First-principles data

[r2SCAN+rVV10] TiO2 (anatase) with mixed substitutional and interstitial Sc doping (3 in place of Ti and 1 interstitial per 12 f.u.), lowest arrangement found, stress-free, space group P1, the ideal anatase cell's axes a ≤ b (remark: not checked against measurements; includes local shifts around the defects): mean polar displacement of Ti along a = 0.021 Å, mean polar displacement of Ti along b = 0.019 Å, mean polar displacement of Ti along c = 0.006 Å
[PBEsol] perovskite SrTiO3 with 1 La for Sr and 1 Al for Ti in 4 formula units, lowest arrangement found, (001) film at -3% biaxial strain, space group P2, pseudocubic axes a ≤ b (remark: not checked against measurements; for one orientation of the dopants; omits the quantum motion that keeps real SrTiO3 non-polar; includes local shifts around the defects): mean polar displacement of Ti along a = 0.000 Å, mean polar displacement of Ti along b = 0.000 Å, mean polar displacement of Ti along c = 0.009 Å, ionic polarization from formal charges = 0.0 μC/cm²
[PBEsol] perovskite CaTiO3 with 1 Ta for Ti and 1 N for O in 8 formula units, lowest arrangement found, stress-free, space group P1, pseudocubic axes a ≤ b ≤ c (remark: not checked against measurements; functionals disagree on how polar it is; includes local shifts around the defects): mean polar displacement of Ti along a = 0.030 Å, mean polar displacement of Ti along b = 0.018 Å, mean polar displacement of Ti along c = 0.061 Å
[LDA] rutile TiO2 with 1 Sc for Ti and 1 F for O in 8 formula units, lowest arrangement found, stress-free, space group Imm2, the ideal rutile cell's axes a ≤ b (remark: not checked against measurements; undoped rutile TiO2 comes out much too soft; includes local shifts around the defects): mean polar displacement of Ti along a = 0.032 Å, mean polar displacement of Ti along b = 0.032 Å, mean polar displacement of Ti along c = 0.000 Å, ionic polarization from formal charges = 6.9 μC/cm²
[r2SCAN+rVV10] rutile TiO2 with 3 Ga for Ti and 1 interstitial Ga in 16 formula units, lowest arrangement found, stress-free, space group P1, the ideal rutile cell's axes a ≤ b (remark: not checked against measurements; the rutile cell can't hold a distortion that may lower it; undoped rutile TiO2 comes out much too soft; includes local shifts around the defects): mean polar displacement of Ti along a = 0.013 Å, mean polar displacement of Ti along b = 0.006 Å, mean polar displacement of Ti along c = 0.016 Å, ionic polarization from formal charges = 3.1 μC/cm²
[r2SCAN+rVV10] rutile TiO2 codoped with 1 Sc_Ti and 1 Ta_Ti per 16 f.u., lowest arrangement found, stress-free, space group Fmm2, the ideal rutile cell's axes a ≤ b (remark: not checked against measurements; functionals disagree on how polar it is; its symmetry isn't settled; undoped rutile TiO2 comes out much too soft; includes local shifts around the defects): mean polar displacement of Ti along a = 0.000 Å, mean polar displacement of Ti along b = 0.000 Å, mean polar displacement of Ti along c = 0.018 Å
[PBEsol] TiO2 in the rutile structure with Sn occupying 6 of the Ti sites in 8 formula units, one quasi-random cell, stress-free, space group Cm, the ideal rutile cell's axes a ≤ b (remark: not checked against measurements; functionals disagree on whether it's polar; undoped rutile TiO2 comes out much too soft; includes local shifts around the defects): mean polar displacement of Ti along a = 0.072 Å, mean polar displacement of Ti along b = 0.072 Å, mean polar displacement of Ti along c = 0.009 Å, ionic polarization from formal charges = 4.9 μC/cm²
[r2SCAN+rVV10] TiO2 in its rutile form, (110) film clamped to the lattice of RhO2, space group Cmm2, the ideal rutile cell's axes a ≤ b (remark: not checked against measurements; undoped rutile TiO2 comes out much too soft): mean polar displacement of Ti along a = 0.000 Å, mean polar displacement of Ti along b = 0.000 Å, mean polar displacement of Ti along c = 0.127 Å
[PBEsol] perovskite SrTiO3 with 1 Sr replaced by Cd in a supercell of 4 formula units, stress-free, space group P1, pseudocubic axes a ≤ b ≤ c (remark: not checked against measurements; functionals disagree on how polar it is; omits the quantum motion that keeps real SrTiO3 non-polar; includes local shifts around the defects): mean polar displacement of Ti along a = 0.007 Å, mean polar displacement of Ti along b = 0.050 Å, mean polar displacement of Ti along c = 0.066 Å
[r2SCAN+rVV10] TiO2 in its rutile form, (101) film at +2% biaxial strain, space group P1, the ideal rutile cell's axes (remark: not checked against measurements; its symmetry isn't settled; undoped rutile TiO2 comes out much too soft): mean polar displacement of Ti along a = 0.001 Å, mean polar displacement of Ti along b = 0.000 Å, mean polar displacement of Ti along c = 0.000 Å, ionic polarization from formal charges = 0.2 μC/cm²
[r2SCAN+rVV10] rutile-based superlattice of TiO2 and ZrO2 layered parallel to the (100) plane, 1 and 1 cation planes in turn, stress-free, space group Cmc21, the ideal rutile cell's axes (remark: not checked against measurements; undoped rutile TiO2 comes out much too soft): mean polar displacement of Ti along a = 0.000 Å, mean polar displacement of Ti along b = 0.000 Å, mean polar displacement of Ti along c = 0.231 Å
[r2SCAN+rVV10] TiO2 in the rutile structure with Si occupying 1 of the Ti sites in 8 formula units, (110) film clamped to the lattice of SnO2, space group P1, the ideal rutile cell's axes a ≤ b (remark: not checked against measurements; for one orientation of the dopants; undoped rutile TiO2 comes out much too soft; includes local shifts around the defects): mean polar displacement of Ti along a = 0.016 Å, mean polar displacement of Ti along b = 0.039 Å, mean polar displacement of Ti along c = 0.076 Å
[PBEsol] TiO2 in the rutile structure with Al on 2 of the Ti sites and 1 O site left vacant in 16 formula units, lowest arrangement found, (001) film at +1% biaxial strain, space group Cm, the ideal rutile cell's axes a ≤ b (remark: not checked against measurements; the rutile cell can't hold a distortion that may lower it; functionals disagree on whether it's polar; undoped rutile TiO2 comes out much too soft; includes local shifts around the defects): mean polar displacement of Ti along a = 0.037 Å, mean polar displacement of Ti along b = 0.037 Å, mean polar displacement of Ti along c = 0.047 Å
[LDA] anatase TiO2 co-doped with 1 Sc substituting for Ti and 1 interstitial H per 16 formula units, lowest arrangement found, stress-free, space group Pm, the ideal anatase cell's axes a ≤ b (remark: not checked against measurements; includes local shifts around the defects): mean polar displacement of Ti along a = 0.010 Å, mean polar displacement of Ti along b = 0.000 Å, mean polar displacement of Ti along c = 0.004 Å, ionic polarization from formal charges = 0.7 μC/cm²
[PBEsol] perovskite BaTiO3 with 2 Y for Ti and 1 O vacancy in 8 formula units, lowest arrangement found, stress-free, space group P1, pseudocubic axes a ≤ b ≤ c (remark: not checked against measurements; includes local shifts around the defects): mean polar displacement of Ti along a = 0.124 Å, mean polar displacement of Ti along b = 0.124 Å, mean polar displacement of Ti along c = 0.059 Å, ionic polarization from formal charges = 18.7 μC/cm²
[r2SCAN+rVV10] perovskite SrTiO3 with 1 La for Sr and 1 Al for Ti in 4 formula units, lowest arrangement found, (001) film clamped to the lattice of SrVO3, space group P2, pseudocubic axes a ≤ b (remark: not checked against measurements; for one orientation of the dopants; omits the quantum motion that keeps real SrTiO3 non-polar; includes local shifts around the defects): mean polar displacement of Ti along a = 0.000 Å, mean polar displacement of Ti along b = 0.000 Å, mean polar displacement of Ti along c = 0.008 Å, ionic polarization from formal charges = 0.2 μC/cm²